Computed values

ReMn3Mg2O8 (No. 12)
functional: DFT (r2SCAN)
calculated density: 5.56 g/cm³
formation energy with respect to competing phases: 85 meV per atom
crystal binding energy relative to isolated atoms: 5.26 eV/atom

Mg2GdTlO5 (No. 63)
functional: DFT (r2SCAN)
calculated density: 7.56 g/cm³
formation energy with respect to competing phases: 88 meV per atom
crystal binding energy relative to isolated atoms: 5.12 eV/atom

Rb2CrI4 (Cmce)
functional: r²SCAN+rVV10
calculated density: 4.20 g/cm³
formation energy with respect to competing phases: 8 meV per atom
crystal binding energy relative to isolated atoms: 2.83 eV/atom

FeNaF4 (No. 148)
functional: r²SCAN+U
calculated density: 3.26 g/cm³
formation energy with respect to competing phases: 24 meV per atom
expt.: FeNaF4 (NaNbO2F2 type, P21/c): density 3.28 g/cm³ (single crystal, measured density)

BiLuB2O6 (No. 14)
functional: DFT (r2SCAN)
calculated density: 7.51 g/cm³
formation energy with respect to competing phases: 135 meV per atom
crystal binding energy relative to isolated atoms: 6.13 eV/atom

Al3Zn3Li2 (No. 216)
functional: DFT (r2SCAN)
calculated density: 3.43 g/cm³
crystal binding energy relative to isolated atoms: 2.22 eV/atom
electronic density of states at the Fermi level N(EF): 0.35 per eV per atom

Pt2La (No. 65)
functional: DFT-PBE
calculated density: 12.60 g/cm³
formation energy with respect to competing phases: 82 meV per atom
crystal binding energy relative to isolated atoms: 6.09 eV/atom
electronic density of states at the Fermi level N(EF): 0.74 per eV per atom

HfCa2GeO6 (No. 14)
functional: DFT-PBE
calculated density: 5.98 g/cm³
formation energy with respect to competing phases: 56 meV per atom
crystal binding energy relative to isolated atoms: 6.05 eV/atom

Si3O8H4 (No. 5)
functional: r²SCAN+rVV10
calculated density: 2.14 g/cm³
formation energy with respect to competing phases: 37 meV per atom
crystal binding energy relative to isolated atoms: 5.33 eV/atom

Si3C5 (No. 215)
functional: DFT (r2SCAN)
calculated density: 3.27 g/cm³
formation energy with respect to competing phases: 405 meV per atom
crystal binding energy relative to isolated atoms: 6.33 eV/atom

Pt3Mg (No. 221)
functional: DFT-PBE
calculated density: 16.28 g/cm³
formation energy with respect to competing phases: -58 meV per atom
crystal binding energy relative to isolated atoms: 5.11 eV/atom
electronic density of states at the Fermi level N(EF): 1.04 per eV per atom

CrBeO3 (No. 62)
functional: r²SCAN+U
calculated density: 4.16 g/cm³
electronic density of states at the Fermi level N(EF): 0.079 per eV per atom

Ir2NbHfSi2 (No. 31)
functional: DFT (r2SCAN)
calculated density: 12.94 g/cm³
crystal binding energy relative to isolated atoms: 7.10 eV/atom
electronic density of states at the Fermi level N(EF): 0.51 per eV per atom

FeSc2 (No. 139)
functional: DFT (r2SCAN)
calculated density: 4.34 g/cm³
formation energy with respect to competing phases: 110 meV per atom
crystal binding energy relative to isolated atoms: 4.21 eV/atom
electronic density of states at the Fermi level N(EF): 0.29 per eV per atom

InYTe2 (No. 166)
functional: DFT (r2SCAN)
calculated density: 5.59 g/cm³
formation energy with respect to competing phases: 22 meV per atom
crystal binding energy relative to isolated atoms: 3.92 eV/atom

YFe3NiB (P6/mmm)
functional: DFT (r2SCAN)
calculated density: 6.89 g/cm³
crystal binding energy relative to isolated atoms: 5.02 eV/atom
electronic density of states at the Fermi level N(EF): 0.396 per eV per atom

K2Cr3S4 (Cm)
functional: DFT (r2SCAN)
calculated density: 2.79 g/cm³
formation energy with respect to competing phases: 56 meV per atom
crystal binding energy relative to isolated atoms: 3.73 eV/atom

Cd3Tl2Se4 (No. 72)
functional: r²SCAN+rVV10
calculated density: 6.92 g/cm³
crystal binding energy relative to isolated atoms: 2.74 eV/atom

CuOs2Ta5 (No. 166)
functional: DFT-PBE
calculated density: 17.04 g/cm³
crystal binding energy relative to isolated atoms: 7.82 eV/atom
electronic density of states at the Fermi level N(EF): 0.33 per eV per atom

RuLaBa2O6 (No. 1)
functional: DFT (r2SCAN)
calculated density: 6.40 g/cm³
formation energy with respect to competing phases: 77 meV per atom
crystal binding energy relative to isolated atoms: 5.71 eV/atom

Co2K2O5 (No. 12)
functional: r²SCAN+U
calculated density: 3.45 g/cm³

Fe4YBaO7 (No. 5)
functional: r²SCAN+U
calculated density: 5.21 g/cm³
formation energy with respect to competing phases: 41 meV per atom

BiNaS2 (No. 166)
functional: DFT (r2SCAN)
calculated density: 5.14 g/cm³
formation energy with respect to competing phases: -95 meV per atom
crystal binding energy relative to isolated atoms: 3.20 eV/atom

Mn3Cu4O8 (No. 12)
functional: DFT-PBE
calculated density: 5.47 g/cm³
formation energy with respect to competing phases: 40 meV per atom
crystal binding energy relative to isolated atoms: 4.52 eV/atom

RbFe2OCl5 (P-1)
functional: r²SCAN+U
calculated density: 2.68 g/cm³
formation energy with respect to competing phases: 27 meV per atom

HgPo (No. 152)
functional: r²SCAN+rVV10
calculated density: 10.35 g/cm³
crystal binding energy relative to isolated atoms: 1.64 eV/atom
expt.: HgPo (halite type, Fm-3m): density 11.1 g/cm³

ZnBa2Si3 (No. 191)
functional: DFT (r2SCAN)
calculated density: 4.55 g/cm³
crystal binding energy relative to isolated atoms: 3.76 eV/atom
electronic density of states at the Fermi level N(EF): 0.49 per eV per atom

CdB6O10 (No. 5)
functional: DFT (r2SCAN)
calculated density: 3.20 g/cm³
crystal binding energy relative to isolated atoms: 6.31 eV/atom

Ta2SrK2O7 (No. 139), no spin
functional: DFT (r2SCAN)
calculated density: 6.16 g/cm³
crystal binding energy relative to isolated atoms: 6.28 eV/atom

BiSm2 (No. 189)
functional: DFT (r2SCAN)
calculated density: 8.96 g/cm³
electronic density of states at the Fermi level N(EF): 0.48 per eV per atom

Pd3CaGe2 (No. 74)
functional: DFT (r2SCAN)
calculated density: 7.81 g/cm³
crystal binding energy relative to isolated atoms: 4.38 eV/atom
electronic density of states at the Fermi level N(EF): 0.35 per eV per atom

Mn3Li2B2O7 (No. 9)
functional: DFT (r2SCAN)
calculated density: 3.91 g/cm³
formation energy with respect to competing phases: 50 meV per atom
crystal binding energy relative to isolated atoms: 5.46 eV/atom